DFT results

Crystal & System & Theory & Remark & E$_{pass}$ with O$_{2}$ and H$_{2}$ molecules, E$_{F}$ at midgap of In$_{0.5}$Ga$_{0.5}$As, negative means exothermic [eV] & Passivation energy using H$_{2}$O, liberating 1/2 H$_{2}$, negative when exothermic, with E$_{F}$ at gap centre of In$_{0.5}$Ga$_{0.5}$As [eV] \\
\hline
a Ga dangling bond (backed by three As) with added OH near the interface of Al2O3 on In0.5Ga0.5As(110) & 1.1 Å into the In0.5Ga0.5As from interface 1, the upper (110) face of In0.5Ga0.5As against Al2O3 & r2SCAN & one site in one model; the site was built around H, so may be tight; a lower structure may be missing; the passivant also bonds to other atoms; not checked against measurements & -3.66 & -1.18 \\